[TASK] triclinic gallium selenide (GaSe2) in P1, +2.4% uniaxial strain along [100], other dimensions held: CBM effective mass = 0.31 m0
[GLLB-SC] orthorhombic indium gallium phosphide (In3GaP4) in Amm2, +2.25% biaxial strain in the (001) plane, other dimensions held: CBM effective mass = 0.07 m0
[r2SCAN+D3(BJ)] InGaAl4Se6 in Cm, +3.38% shear strain between [010] and [001] (remark: doubtful): CBM effective mass = 0.52 m0
[PBEsol] MgAgAlSe3 in Cm: CBM effective mass = 0.14 m0
[r2SCAN+D3(BJ)] rhombohedral silver cyanide in R3m (remark: doubtful: it relaxed to a cell whose proportions differ from the given one's by over 8%): CBM effective mass = 0.58 m0
[r2SCAN] trigonal scandium silver oxide (ScAgO2) in P3m1: CBM effective mass = 0.46 m0
[PBEsol] triclinic CdGa2S2Se2 in P1: CBM effective mass = 0.17 m0
[LDA] monoclinic barium bismuth oxide (Ba2Bi2O5) in P21/c: CBM effective mass = 0.58 m0
[rVV10] triclinic C14H12O8S4 in P-1, at 1.5 GPa (remark: doubtful): CBM effective mass = 3.42 m0
[r2SCAN] trigonal magnesium mercury zinc sulfide (Mg3HgZn4S8) in P3m1: CBM effective mass = 0.26 m0
[HSE06] C12O12Ru4S4 in I-43m: CBM effective mass = 3.06 m0
[PBEsol] monoclinic Zn4SeTe2S in Cm, +0.8% uniaxial strain along [001]: CBM effective mass = 0.11 m0
[r2SCAN] tetragonal hafnium disulfide in P42/nmc: CBM effective mass = 0.48 m0
[PBEsol] MgAg2ZrSe4 in I-4: CBM effective mass = 0.76 m0
[PBEsol] AgAlTe2 in Pna21: CBM effective mass = 0.11 m0
[rMGGAC] AgAlO2 in P63/mmc, +2.4% shear strain between [11-20] and [1-100]: CBM effective mass = 0.53 m0